Computed values

Task: estimate the r2SCAN ΔSCF on r2SCAN+rVV10 geometries result for a surface Hf atom (bonded to 3 O and 5 F, and to N of the adsorbate; 1.6 Å below the adsorbate-free surface's top heavy atom) beside intact adsorbed Zr(NMe2)4 on monoclinic HfO₂ (1̄11) surface after fluorination (18.3 × 10¹⁴ F atoms/cm²) (adsorption density 0.76 nm⁻²) (remark: its lab check passed, but had no case like this; the surface is metastable, as it has a lower form; its calibration, in a metal, may not carry over; a bond of the surface opens; less sure, as electrons probably drifted into a level that the hole pulls down; less sure for a transition metal in a compound).
Answer: Hf 4f7/2 binding energy (referenced to the vacuum level of the adsorbate-free surface, calibrated to one measured line) 24.95 eV